- TiHfBa<sub>2</sub>O<sub>6</sub> (P4mm): r2SCAN shifted to the HSE06 gap n<sub>∞</sub> 2.10, electronic contribution to the dielectric constant 4.41, n at 589 nm 2.15, double refraction at long wavelengths 0.019, birefringence at 589 nm 0.025, Abbe number V<sub>d</sub> 31
- AgPdBa<sub>2</sub>Sb<sub>2</sub> (P-6m2): r2SCAN+rVV10 C<sub>11</sub> 103 GPa, C<sub>12</sub> 55.9 GPa, C<sub>13</sub> 26.1 GPa, C<sub>33</sub> 69.4 GPa, C<sub>44</sub> 26.1 GPa
- YBaBSe<sub>4</sub> (P2<sub>1</sub>/m): r2SCAN+rVV10 electron band mass 0.75 m_0
- Zr11Ir4Zn9 (Cmmm): r2SCAN meta-GGA plasma energy ħω_p 2.43 eV, root mean square (RMS) electron velocity on the Fermi surface 2.98 ×10⁵ m/s, interconnect figure of merit ρλ 27.8 ×10⁻¹⁶ Ω m², lowest free-carrier plasma energy 1.38 eV, ω<sub>p</sub>,max 3.41 eV, resistivity × MFP along the best axis 15.9 ×10⁻¹⁶ Ω m²
- Ru<sub>6</sub>Nb<sub>5</sub>Sb (Immm): r2SCAN meta-GGA calculated band gap E<sub>g</sub> 0.0 eV
- Pt<sub>6</sub>LaCa<sub>8</sub> (R-3): r2SCAN meta-GGA bulk resistivity times mean free path along the axis where the product is largest 35.8 ×10⁻¹⁶ Ω m²
- PuAcRb<sub>2</sub>O<sub>6</sub> (Fm-3m): r2SCAN+U ⟨V<sub>Bader</sub>⟩(Rb) 24.4 Å³, ⟨V<sub>Bader</sub>⟩(Ac) 21.7 Å³, ⟨V<sub>Bader</sub>⟩(Pu) 12.9 Å³, ⟨V<sub>Bader</sub>⟩(O) 16.0 Å³
- CuCoSb (P4/nmm): r2SCAN meta-GGA reflectivity at 450 nm 51 %, reflectivity at 550 nm 45 %, reflectivity at 633 nm 46 %, reflectivity at 650 nm 46 %
- Al<sub>4</sub>Pd<sub>3</sub>ScLa<sub>2</sub> (P-4m2): r2SCAN meta-GGA unsigned quadrupole coupling constant (QCC) of Sc 4.27 MHz, max. NQR freq. (Sc) 0.916 MHz
- ordered W<sub>0.5</sub>Mo<sub>0.5</sub>Se<sub>2</sub> (P-6m2): r2SCAN+rVV10 n(W 5d) per atom summed over filled states 5.0, normalized first moment of the occupied W 5d projected density of states about the VBM -3.16 eV, n(Mo 4d) per atom summed over filled states 5.2, normalized first moment of the occupied Mo 4d projected density of states about the VBM -3.11 eV, n(Se 4p) per atom summed over filled states 4.2, normalized first moment of the occupied Se 4p projected density of states about the VBM -3.67 eV
- Ca<sub>4</sub>GeSe<sub>5</sub> (I4): r2SCAN+rVV10 C<sub>16</sub> -13.5 GPa
- Bi<sub>2</sub>MnZr<sub>3</sub>Hf<sub>3</sub> (P-62m): r2SCAN meta-GGA bulk resistivity times mean free path along the axis where the product is largest 149 ×10⁻¹⁶ Ω m²
- EuPd2Si2 (I4/mmm): r2SCAN meta-GGA atomic volume 18 Å^3/atom
- Ta<sub>4</sub>Ti<sub>2</sub>C<sub>3</sub>P<sub>3</sub> (C2/c): r2SCAN meta-GGA atomic volume 13 Å^3/atom
- VBeCsTe<sub>3</sub> (P2<sub>1</sub>/m): r2SCAN+rVV10 ⟨V<sub>Bader</sub>⟩(Cs) 38.3 Å³, ⟨V<sub>Bader</sub>⟩(Be) 3.1 Å³, ⟨V<sub>Bader</sub>⟩(V) 12.3 Å³, ⟨V<sub>Bader</sub>⟩(Te) 42.7 Å³
- ordered Rb$_{0.5}$Na$_{0.5}$HgSb (No. 164): r2SCAN+rVV10 E<sub>f</sub> -0.4 eV per atom
- Rb4Na2BiSb (P-6m2): r2SCAN+rVV10 E<sub>f</sub> -0.5 eV per atom
- C15H14Cl2 (P-1): r2SCAN+rVV10 energy separation between the two highest valence bands 0.00 eV
- ZnRu<sub>5</sub>Ta<sub>4</sub> (P4/mmm): r2SCAN meta-GGA n(Ta 5d) per atom summed over filled states 3.8, mean energy of the filled tantalum 5d states measured from the Fermi level -3.79 eV, n(Ru 4d) per atom summed over filled states 7.4, mean energy of the filled ruthenium 4d states measured from the Fermi level -3.48 eV, n(Zn 3d) per atom summed over filled states 10, mean energy of the filled zinc 3d states measured from the Fermi level -7.49 eV
- ZrTiSbAs (P-3m1): r2SCAN meta-GGA bulk resistivity times mean free path along the axis where the product is largest 49.7 ×10⁻¹⁶ Ω m²
- LiYAsH (P4/nmm): r2SCAN meta-GGA ⟨V<sub>Bader</sub>⟩(Li) 3.5 Å³, ⟨V<sub>Bader</sub>⟩(Y) 15.1 Å³, ⟨V<sub>Bader</sub>⟩(As) 35.1 Å³, ⟨V<sub>Bader</sub>⟩(H) 8.4 Å³
- Ga<sub>6</sub>Au<sub>2</sub>Ca (P4/mmm): r2SCAN meta-GGA density of states at the Fermi energy including spin-orbit interaction 0.38 per eV per atom
- Hf4SnC2P (P-6m2): r2SCAN meta-GGA bulk modulus K 165 GPa
- Ga<sub>3</sub>Au<sub>3</sub>Ca (P2<sub>1</sub>/m): r2SCAN meta-GGA unscreened Drude plasma energy 4.22 eV, minimum unscreened plasma energy over polarizations 3.22 eV, lowest-energy plasmon 12.36 eV, LSPR quality factor −ε′/ε″ (λ = 633 nm) 0.93, percentage of solar radiation absorbed by an opaque slab 28 %, luminous transmittance T<sub>lum</sub> for a 10 nm thin film 26 %
- Ga<sub>2</sub>Mo<sub>2</sub>Y (I4/mmm): r2SCAN meta-GGA reflectance dip wavelength 670 nm, dip reflectance 54 %
- CuNi<sub>2</sub>Sc<sub>6</sub> (Immm): r2SCAN meta-GGA unscreened Drude plasma energy 1.61 eV, minimum unscreened plasma energy over polarizations 1.49 eV, lowest-energy plasmon 13.17 eV, LSPR quality factor −ε′/ε″ (λ = 633 nm) 0.15, percentage of solar radiation absorbed by an opaque slab 42 %, luminous transmittance T<sub>lum</sub> for a 10 nm thin film 28 %
- PdV<sub>6</sub>Si (Pm-3): r2SCAN meta-GGA vanadium site moment 0.29 Bohr magnetons, palladium site moment 0.12 Bohr magnetons
- In<sub>11</sub>Mg<sub>3</sub> (Immm): r2SCAN meta-GGA bulk resistivity times mean free path along the axis where the product is largest 19.1 ×10⁻¹⁶ Ω m²
- PdAgBaF<sub>6</sub> (P1): r2SCAN shifted to the HSE06 gap n<sub>∞</sub> 1.80, electronic contribution to the dielectric constant 3.24, n at 589 nm 1.86, double refraction at long wavelengths 0.071, birefringence at 589 nm 0.076, Abbe number V<sub>d</sub> 13
- AgK<sub>2</sub>Cs<sub>3</sub>Cl<sub>6</sub> (C2/m): HSE06 hybrid DFT calculated direct band gap 4.77 eV, calculated band gap with SOC 4.73 eV
- C<sub>16</sub>H<sub>13</sub>BrN<sub>2</sub>O<sub>5</sub>Pd (P-1): r2SCAN+rVV10 atomic volume 10 Å^3/atom
- rhombohedral Fe<sub>17</sub>Y<sub>2</sub>N<sub>3</sub> (R-3m): r2SCAN meta-GGA bulk resistivity times mean free path along the axis where the product is largest 31.6 ×10⁻¹⁶ Ω m², degree of spin polarization of the current 35 %